Simulation summary

Crystal & Symmetry & System & Method & Remark & Result \\
\hline
AlInGaTe2S2 & Pm & - & r²SCAN & doubtful: it includes the strain energy of another functional's geometry & ΔH$_{f}$ -0.5 eV per atom \\
Cd4TeSSe2 & Pm & - & r2SCAN+D3(BJ) & - & calculated band gap 0.8 eV \\
NbScN$_{2}$Br$_{2}$ & - & two-dimensional (2D) nanosheet & HSEsol & doubtful & electron affinity 6.0 eV \\
hcp Ru & P6$_{3}$/mmc, no. 194 & (10-10) face, d$_{slab}$ = 14.0 Å & PBEsol & - & mean nearest-neighbor separation 2.611 Å; separation of the film's two opposite outermost atomic planes 12.22 Å; closest atom–atom distance 2.592 Å \\
SnSiO$_{4}$ & Pmn2$_{1}$, no. 31 & (100) face, d$_{slab}$ = 6.0 Å & PBE & doubtful: the cells may differ in a second way, such as a distortion that only some of them made, so their differences needn't come from the stated change & E$_{surf}$ 0.5 J m⁻² \\
Zn$_{2}$BeS$_{2}$Te & Imm2, no. 44 & (010) face, d$_{slab}$ = 5.9 Å & PBE & - & calculated smallest direct gap 1.539 eV \\
Zr$_{2}$Hf$_{5}$N$_{7}$ & R-3m, no. 166 & - & PET-OMat-S (machine-learned potential) & - & stiffness matrix element C44 166.4 GPa; ν (Hill average) 0.269 \\
Zr$_{3}$Ge$_{3}$N$_{8}$ & C2, no. 5 & - & PBE & - & unit cell dimension a 9.740 Å; lattice parameter b 7.587 Å; c lattice constant 6.831 Å; density 5.492 g/cm³; mean nearest-neighbor separation 1.910 Å; interaxial angle β in the conventional cell 133.7 ° \\
In$_{4}$Au & Ccce, no. 68 & (110) face, d$_{slab}$ = 11.1 Å & PBEsol & doubtful & N(E) within ~0.2 eV of E$_{F}$ 0.372 states/eV per atom \\
LiNa$_{3}$Cl$_{4}$ & Pm-3m, no. 221 & - & r²SCAN & - & calculated band gap 6.3 eV \\
Zr3Si5C8 & P-4 & - & LDA & - & unit cell dimension a 4.646 Å; c lattice constant 8.943 Å \\
ThTe$_{3}$ & P2$_{1}$/m, no. 11 & two-dimensional (2D) nanosheet, 2 layers thick & HSE06 & - & calculated band gap 1.3 eV \\
In2GaAl2N5 & R3m & - & HSE06 & - & calculated maximum bandgap in the neighbourhood of the Fermi energy 1.874 eV; calculated energy of the lowest unoccupied state relative to the highest occupied state 1.874 eV \\
Ta$_{2}$Al$_{2}$Bi$_{2}$LiKO$_{12}$ & I4mm, no. 107 & - & MACE-MPA-0+D3(BJ) (machine-learned potential) & - & ΔH$_{f}$ -2.6 eV per atom \\
GaInNAs & R3m, no. 160 & - & PET-OMat-S (machine-learned potential) & without LO-TO splitting & highest phonon wavenumber at q = 0 (without LO–TO splitting) 520 cm-1 \\
GaTlZnO$_{4}$ & R3m, no. 160 & - & MACE-MPA-0+D3(BJ) (machine-learned potential) & - & mean atomic volume 13 Å³/atom \\